formula & system & theory & remark & E(+2/0) − EV in terms of the 4H-SiC valence band edge [eV] \\
\hline
Si vacancy with 4 N in place of 4 C beside it near the interface of nitrided SiO2 on the polar faces of 4H-SiC & 3.2 Å from interface 1 into the 4H-SiC, Si-face (0001) 4H-SiC in contact with nitrided SiO2 & r2SCAN & one site in one model; the same calculation in HSE06 missed its lab check & 0.27 \\